First-principles data

DFT (r2SCAN) predicts that a Ga atom (bonded to 4 O; 3.27 Å from the defect) at an O vacancy holding one H (charge +1; as H on metal; the missing O was bonded to 3 In and 1 Zn; nearest metals Zn at 1.8 Å, In at 2.2 Å, In at 2.3 Å, In at 2.5 Å and Zn at 3.0 Å) in amorphous InGaZnO4 (remark: not checked against measurements; a learned potential made the glass; without the cell's charged background, about 0.2 eV higher per unit of positive charge; with the core hole its sign may differ) has an initial-state Ga 1s core-level shift (CLS) from the mean Ga binding energy in the defect-free film of 0.08 eV and a change in the atom's initial-state Ga 1s binding energy on introducing the defect of 0.08 eV.

DFT (r2SCAN) predicts that a Ga atom (with a share of the trapped electrons; neighbours O at 1.84, 1.89 and 1.91 Å; nearest metal In at 2.70 Å; 1.37 Å from the defect) at an O vacancy holding one H (charge -1; as H on metal; the missing O was bonded to 3 Ga; nearest metals Ga at 1.4 Å, In at 2.1 Å, Zn at 2.4 Å, Ga at 3.3 Å and Ga at 3.4 Å) in amorphous In-Ga-Zn oxide (In:Ga:Zn = 1:3:2) (remark: not checked against measurements; a learned potential made the glass; metals trap two of the electrons, and in HSE06 such forms are almost never as stable as charge +1; without the cell's charged background, about 0.2 eV higher per unit of positive charge; with the core hole its sign may differ) has an initial-state Ga 1s core-level shift (CLS) from the mean Ga binding energy in the defect-free film of -0.10 eV and a change in the atom's initial-state Ga 1s binding energy on introducing the defect of -0.04 eV.

DFT (r2SCAN) predicts that a Ga atom (bonded to 4 O; 3.53 Å from the defect) at an O vacancy (charge +2; the missing O was bonded to 3 Ga; nearest metals Ga at 2.4 Å, Ga at 2.4 Å, Ga at 3.0 Å, Ga at 3.2 Å and Ga at 3.5 Å) in a-Ga2O3 (remark: not checked against measurements; a learned potential made the glass; includes a lasting rearrangement of the glass; without the cell's charged background, about 0.2 eV higher per unit of positive charge; with the core hole its sign may differ) has an initial-state Ga 1s core-level shift (CLS) from the mean Ga binding energy in the defect-free film of 0.17 eV and a change in the atom's initial-state Ga 1s binding energy on introducing the defect of 0.22 eV.

DFT (r2SCAN) gives a Ga atom (bonded to 4 O; 3.48 Å from the defect) at interstitial H (charge -1; as H on metal; nearest metals Ga at 1.5 Å, Ga at 1.8 Å, Ga at 3.0 Å, Ga at 3.1 Å and Ga at 3.2 Å) in Ga-Zn-O in the amorphous phase (Ga:Zn at. ratio 5:1) (remark: not checked against measurements; a learned potential made the glass; usually not the lowest form at this charge; without the cell's charged background, about 0.2 eV higher per unit of positive charge; with the core hole its sign may differ) an initial-state Ga 1s core-level shift (CLS) from the mean Ga binding energy in the defect-free film of -0.26 eV and a change in the atom's initial-state Ga 1s binding energy on introducing the defect of -0.45 eV.